We ran r2SCAN on HSE06 geometries on the complex formed by H at an interstitial site and P replacing N in wurtzite GaN (space group P6$_{3}$mc, #186) (charge 0, spin 1/2, about Cs symmetry, nucleus: Ga with 4 N at 1.95 to 1.97 Å and 1 H at 2.22 Å, 2.22 Å from the atom with the most spin, mean of 2 alike) (remark: this charge is never the stable one; the isotropic part lacks core polarization; in a test radical the isotropic part was over 25% off the all-electron value) and found that its isotropic ⁶⁹Ga hyperfine coupling a is -44.0 MHz and its axial ⁶⁹Ga hyperfine coupling b (A∥ = a + 2b) is 5.23 MHz.